Simulation summary

* CH4 on I-precovered Ir(111) (5.8 I/nm²), surface cell area 1.03 nm²: optB88-vdW//rev-vdW-DF2 (remark: the same calculation in rev-vdW-DF2 missed its lab check on clean surfaces) adsorption energy (negative if bound) -0.29 eV, change in adsorption energy from the clean surface (positive if weaker) -0.12 eV
* quartz-type germanium dioxide, H at an interstitial site, charge 0, spin 1/2, about C1 symmetry, nucleus: O with 2 Ge at 1.74 to 1.82 Å, 1.82 Å from the atom with the most spin: HSE06 (remark: this charge is never the stable one) isotropic ¹⁷O hyperfine coupling a -75.9 MHz, axial ¹⁷O hyperfine coupling b (A∥ = a + 2b) -28.5 MHz, net spin on the atom (in its Voronoi cell) 0.166 electrons, net s spin on the atom (in its PAW sphere) 0.009 electrons, net p spin on the atom (in its PAW sphere) 0.137 electrons
* amorphous indium gallium zinc oxide with an atomic ratio of In:Ga:Zn = 5:1:3, O atom (bonded to 3 In; 2.62 Å from the defect) at an O vacancy holding one H (charge +1; as H on metal; the missing O was bonded to 3 In and 1 Zn; nearest metals Zn at 1.6 Å, In at 2.1 Å, In at 2.6 Å, Zn at 3.0 Å and In at 3.0 Å): r2SCAN (remark: not checked against measurements; a learned potential made the glass; without the cell's charged background, about 0.2 eV higher per unit of positive charge; with the core hole its sign may differ) initial-state O 1s binding-energy shift (relative to its element's mean in the defect-free film) -0.55 eV, initial-state O 1s binding-energy shift (relative to the same atom without the defect) -0.19 eV
* Si(100)-(2×1) with two H per dimer, one on each dimer atom, reaction Si-H* + Ru(tmm)(CO)3 → Si-Ru(CO)3(tmm·H)* (Ru(tmm)(CO)3 = tricarbonyl(trimethylenemethane)ruthenium), 1.18 nm² supercell: ωB97M-V//r2SCAN+rVV10 (remark: not checked against measurements) reaction energy (from the separated reactants to the adsorbed products) -0.94 eV
* (100)-(2×1) Si0.5Ge0.5 with one Cl on each dimer atom, etch step (*Si)SiCl3 + Cl2(g) → *SiCl + SiCl4(g) (Cl2 breaking the last Si-Si back bond; once the site has reacted with 2 Cl2), 1.22 nm² surface cell: r2SCAN+rVV10 (remark: not checked against measurements; includes the strain of a crowded layer; one random arrangement of the alloy) reaction energy (from the separated reactants to the separated products) -4.55 eV
* MoO2Br2 (g) + 3 CH3CH2OH (g) = Mo (s) + 3 CH3CHO (g) + 2 HBr (g) + 2 H2O (g): CCSD(T) with measured sublimation enthalpies reaction enthalpy at 298 K 1.71 eV
* Co(0001) surface with an adatom, reaction Co(PF3)2* → Co(PF3)2(g) at the added Co atom (originally bonded to 3 Co), 1.31 nm² surface cell: rev-vdW-DF2//r2SCAN+rVV10 (remark: not checked against measurements; a state may be metastable) desorption energy of the etch product 3.40 eV
* amorphous HfO2 with 6.7 F per nm², reaction Hf* + 4 F* + 3 CH4(g) → Hf vacancy + HfF(CH3)3(g) + 3 HF(g) at a top Hf atom (originally bonded to 5 F and 1 O), 1.19 nm² cell: r2SCAN+rVV10 (remark: this method missed its lab check on which materials etch; one patch of a glass that a learned potential made; the surface is metastable, as it has a lower form) overall reaction energy per atom removed 11.55 eV
* hexagonal 4H-BiAlO3, stress-free, space group Cmc21: HSE06 on r2SCAN+rVV10 geometries (remark: not checked against measurements; the 4H hexagonal cell's phonons weren't tested) theoretical band gap 4.38 eV
* splitting of MoH(g) into atomic molybdenum and atomic hydrogen: B2GP-PLYP-D3(BJ)//ωB97X-D3(BJ) (remark: not checked against measurements) bond dissociation energy at 0 K 2.32 eV
* w-AlN:Gd with Gd at 33.3% of cation sites, (0001) film, +2% biaxial strain, one Al32Gd16N48 SQS, single-domain: r2SCAN+rVV10 (remark: this method missed its lab check) piezoelectric constant d33,f of a clamped film (along its normal) 9.70 pm/V
* gas-phase AsH3⁺ formation via e⁻ + AlCl(AsH3) → AlCl + AsH3⁺ + 2e⁻: ωB97M-V//ωB97X-D3(BJ) (remark: not checked against measurements) thermochemical threshold energy at 0 K 9.78 eV
* a-InGaZnO4, O atom (neighbours Zn at 2.02 Å (which has 5 O), In at 2.22 Å (6 O), In at 2.24 Å (6 O), In at 2.32 Å (6 O); 2.56 Å from the defect) at interstitial H (charge -1; as H on metal; nearest metals Ga at 1.6 Å, In at 2.5 Å, In at 2.8 Å, In at 3.1 Å and Ga at 3.2 Å): r2SCAN (remark: such values missed their lab check; a learned potential made the glass; usually not the lowest form at this charge) quadrupole coupling C_Q of ¹⁷O -1.70 MHz, field-gradient asymmetry η 0.78
* TaN (space group P-6m2), B migration by the interstitial mechanism, at rest B takes a site of N and pushes that atom out, in the fastest direction, within the (001) plane, under 1 bar each of B2H6 and H2, as if the solution stayed dilute and no compound formed: PBEsol + harmonic transition-state theory on rescaled r2SCAN geometries and vibrations (remark: not checked against measurements; reaching this path from the most stable site may cost more) log10 of the permeability in atoms/(m s) (100 °C) -47.7, log10 of the permeability in atoms/(m s) (400 °C) -14.1, log10 of the permeability in atoms/(m s) (800 °C) 1.5
* HZO (space group Pc, no. 7), Ga-for-Hf substitution, spin state with total moment 2 μB for defect charge +1 and 1 μB for defect charge 0, metastable form of the defect at charge 0: DD-r2SCAN (remark: the same atoms are lower as another defect; such values missed their lab check) vertical emission energy if radiative (electron capture at charge +1) 3.95 eV
* LuRhIn (space group Pnma, no. 62), structure optimized with r2SCAN, axes chosen so that c > a > b: LAK + Boltzmann transport with a constant mean free path (remark: the same calculation in r2SCAN missed its lab check; so anisotropic that a polycrystal's value can lie far from the mean) apparent carrier density from the size of the mean Hall coefficient at 295 K 1.99 ×10²² cm⁻³, Hall mobility at 295 K per nm of mean free path 1.76 cm²/(V s)